Simulation summary

We ran r²SCAN on CsAlF4 in I41/a and found that its formation energy per atom is -3.58 eV atom⁻¹.
When AuBr in P42/ncm is calculated with HSE, the calculated minimum direct energy gap is 2.50 eV.
We ran GGA-PBEsol on YRh₂Pb in Fm3̄m, #225 and found that its formation energy per atom is -0.53 eV atom⁻¹.
We ran r²SCAN on CrReB in Cmc2₁, #36 and found that its largest site-resolved magnetic moment is 0.86 μ_B, its J_s is 0.11 T, its magnitude of the spin polarisation P at the Fermi energy is 3 % and its energy gain of the FM state over the most stable alternative spin configuration is -0.1 meV per magnetic atom.
When Na2CdTe in Fm-3m is calculated with r2SCAN+rVV10, the magnetic moment is 0.00 μB per atom.
When RbLiMoO₄ in R3c, #161 is calculated with r²SCAN, the magnetic moment is 0.00 μB per atom.
When La₂MgCoO₆ in R3̄, #148 is calculated with r2SCAN+U, the calculated minimum direct energy gap is 1.87 eV.
When NiSnTe in Pmn21 is calculated with r²SCAN, the volume per atom is 21.6 Å3/atom.
We ran PBE+U on FeCr₂O₇ in C2, #5 and found that its largest site-resolved magnetic moment is 3.44 μ_B, its J_s is 0.00 T and its energy gain of the FM state over the most stable alternative spin configuration is -9 meV per magnetic atom.
We ran HSE on TlTiF4 in C2/c and found that its calculated minimum direct energy gap is 2.97 eV.
We ran r²SCAN on Rb3YF6 in I4/m and found that its magnetic moment is 0.00 μB per atom.
We ran HSE on Ba₃P₂S₈ in P3̄m1, #164 and found that its calculated minimum direct energy gap is 2.99 eV.
When L21 TiMnRh₂ is calculated with r²SCAN, the largest site-resolved magnetic moment is 3.99 μ_B, the J_s is 1.00 T, the magnitude of the spin polarisation P at the Fermi energy is 25 % and the energy gain of the FM state over the most stable alternative spin configuration is 83 meV per magnetic atom.
We ran r²SCAN on YCoAl₂ in Cmcm, #63 and found that its shear modulus is 52 GPa and its Young modulus is 131 GPa.
When TlOs₂O₄(PO₄) in C2, #5 is calculated with r²SCAN, the energy gain of the FM state over the most stable alternative spin configuration is -129 meV per magnetic atom.
When orthorhombic perovskite BaPbO₃ is calculated with GGA-PBE, the formation energy per atom is -1.68 eV atom⁻¹.
We ran GGA-PBE on FeF₄ in I4₁md, #109 and found that its crystal density is 3.26 g cm⁻³, its formation energy ΔE_cp relative to the most competing phases is 12 meV per atom and its cohesive energy (E_coh) is 3.83 eV atom⁻¹.
We ran HSE on K2AgCuF6 in R3 and found that its calculated minimum direct energy gap is 2.72 eV.
When Sc₂PtCu in Fm3̄m, #225 is calculated with GGA-PBE, the magnetic moment is 0.00 μB per atom.
We ran GGA-PBE on Mn₂BS₄ in Fd3̄m, #227 and found that its largest site-resolved magnetic moment is 1.99 μ_B, its J_s is 0.50 T, its magnitude of the spin polarisation P at the Fermi energy is 19 % and its energy gain of the FM state over the most stable alternative spin configuration is 35 meV per magnetic atom.
When Sr7Sb4 in C2/m is calculated with r²SCAN, the crystal density is 4.27 g cm⁻³, the formation energy ΔE_cp relative to the most competing phases is 112 meV per atom, the cohesive energy (E_coh) is 3.14 eV atom⁻¹ and the density of states at the Fermi level is 0.09 per eV per atom.
We ran r2SCAN+rVV10 on BaMg₂P₂ in I4/mmm, #139 and found that its crystal density is 3.45 g cm⁻³, its formation energy ΔE_cp relative to the most competing phases is 27 meV per atom and its cohesive energy (E_coh) is 3.70 eV atom⁻¹.
We ran GGA-PBE on Hf₄Al₃ in P6/mmm, #191 and found that its crystal density is 9.77 g cm⁻³, its formation energy ΔE_cp relative to the most competing phases is -36 meV per atom, its cohesive energy (E_coh) is 5.52 eV atom⁻¹ and its density of states at the Fermi level is 0.38 per eV per atom. In the lab, it shows a density of 9.844 g/cm³ (X-ray).
When ZrNH in F4̄3m, #216 is calculated with the RPA on formation and cohesion (on PBE's orbitals), the E_f (RPA) is -1.15 eV atom⁻¹ and the RPA cohesive energy is 5.49 eV atom⁻¹.